DFT results

Bi4P2Se3 (P-3m1) by rev-vdW-DF2 -> atomic volume 27.1 A^3/atom
Pt₂CuZn (I4/mmm, #139) by TM -> atomic volume 13.6 A^3/atom
PbSnTe₂ (C2/m, #12) by HSE06 -> computed E_g 0.73 eV
ZnAsP (P3m1, #156) by HSE06 -> DOS within ~0.2 eV of E_F 0.248 states/eV per atom, ⟨v_F⟩ 10.53 10⁵ m/s
Mg3LuTi2N3O3 (C2/m) by SevenNet-0 (machine-learned potential) -> atomic volume 10.5 A^3/atom
Mn₇Ni (I4/mmm, #139) by PBEsol (remark: not the ground state; doubtful) -> heat of formation 0.00 eV/atom
monoclinic Pt₃Si by HSE06 -> DOS within ~0.2 eV of E_F 0.140 states/eV per atom
Cd₄Hg₂SeSTe₄ (C222, #21), +0.5% (001) biaxial strain by CAM-B3LYP -> computed lowest direct bandgap 3.120 eV
Nb₆MnMg (Pm-3, #200), in the Nb₆MnAl lattice by PBEsol -> polycrystalline P-wave velocity 5.832 km/s, polycrystalline shear wave velocity 2.818 km/s, θ_D from the mean sound velocity 371.2 K
P (R-3m, #166) by HSE06+D3 -> cell length a 8.411 angstrom, c lattice constant 11.17 angstrom, density 1.803 g/cm³, average nearest-neighbour interatomic distance 2.177 angstrom, minimum first-shell distance around P 2.177 angstrom, first-shell P bond distance (max.) 2.178 angstrom; vs measured: P (yellow (white) phosphorus, I-43m): density 1.82 g/cm³ (293 K)
LuCu6N8 (Fm-3m), on the lattice of LuCu6O8 by SCAN (remark: doubtful: the run may have ended in a false, metastable or unconverged electronic or spin state) -> magnetic moment per atom 0.00 μB per atom
Fe₁₂GaGe₃ (Imm2, #44), opposite spins on successive (010) layers by SOGGA (remark: doubtful: it includes the strain energy of another functional's geometry) -> total energy with respect to the ferromagnetically initialised solution 108.1 meV per Fe atom
SbS₂ (C2/m, #12), -1.5% (001) biaxial strain by r2SCAN+D3(BJ) -> hole conductivity effective mass (directional harmonic mean) 0.380 m0, energy difference ΔE with respect to the unstrained lattice 3.334 meV per atom, mean biaxial stress (tension positive) -1.478 GPa
wurtzite ZnS (P6₃mc, #186), starting from the wurtzite structure by PBEsol -> E − E(P63mc) 1.96 meV per atom
Ta6CuC3S6 (C2/m) by HSE06 (remark: doubtful: it includes the strain energy of another functional's geometry) -> heat of formation -0.98 eV/atom
HfW₃C₂N₂ (R-3m, #166) by HSE06 -> atomic volume 10.6 A^3/atom
KIrSe₂ (P-3m1, #164) by Hartree-Fock+SOC -> lowest zone-center optical phonon frequency (negative if imaginary) 91.90 cm^-1
Fe₄CoNi₃ (P4/mmm, #123) by EAM (force field) -> atomic volume 11.4 A^3/atom
NbCo₂ (P6₃/mmc, #194), -4.5% biaxial strain parallel to (10-10), zero out-of-plane strain by PBEsol -> DOS within ~0.4 eV of E_F 1.336 states/eV per atom, spin polarization near the Fermi level -2.89 %, maximum atom-resolved spin moment 0.287 μ_B, energy difference ΔE with respect to the unstrained lattice 105.7 meV per atom, mean biaxial stress (tension positive) -34.50 GPa
TaNbMn (Imma, #74), NM calculation by WC -> DOS within ~0.4 eV of E_F 1.073 states/eV per atom
Li7Cu (Cmmm) by r2SCAN -> atomic volume 18.2 A^3/atom
Mo2TiSe6 (P-31m), on the lattice of Zr2TiSe6 by rev-vdW-DF2 -> magnetic moment per atom 0.00 μB per atom
Cu5O8 (F-43m) by r2SCAN+rVV10 (remark: doubtful) -> heat of formation -0.47 eV/atom
TiWNiAl₅ (P2, #3), uniaxially strained by -1.5% along [010] by r2SCAN -> cell length a 4.879 angstrom, unit cell dimension b 5.222 angstrom, c lattice constant 4.999 angstrom, density 6.142 g/cm³, average nearest-neighbour interatomic distance 2.588 angstrom, minimum first-shell distance around Ni 2.592 angstrom
LaAu₂ZnSn (P4/nmm, #129) by r2SCAN -> cell length a 4.795 angstrom, c lattice constant 9.885 angstrom, density 10.47 g/cm³, average nearest-neighbour interatomic distance 2.778 angstrom
LuAgO₂ (P6₃/mmc, #194) by HSE06 -> cell length a 3.435 angstrom, c lattice constant 12.45 angstrom, density 8.215 g/cm³, average nearest-neighbour interatomic distance 2.110 angstrom
InB₃N₂P₂, sheet by GW (G0W0@r2SCAN) -> computed E_g 2.32 eV
Heusler HfCo₂Ga by SCAN+rVV10 -> computed E_g 0.00 eV
PbSi₆CGe₆ (Cm, #8), +1% (001) biaxial strain by BEEF-vdW -> atomic volume 21.5 A^3/atom
Ag2ZnGeSe3Te (Cm) by HSE06 -> computed E_g 0.55 eV
naphthalene (C₁₀H₈) by SevenNet-0+D3(BJ) (machine-learned potential) (remark: without LO-TO splitting) -> highest optical phonon frequency at Γ 3088 cm^-1
V₂RhPt (Cmmm, #65) by PBEsol -> computed E_g 0.00 eV